DFT results

We ran r²SCAN+rVV10 on a freestanding Hf0.5Zr0.5O2 membrane with (101) faces and 8 cation layers, derived from the polar oIII polymorph (Pca2_1) (peroxo species formed by adding 3 O to each surface of a 37 Å² cell, c-axis polarization, Hf and Zr occupying alternate cation planes) (remark: not checked against measurements) and found that its out-of-plane distance between metal-ion layers 7 and 8, numbered from the positively poled face is 1.771 angstrom.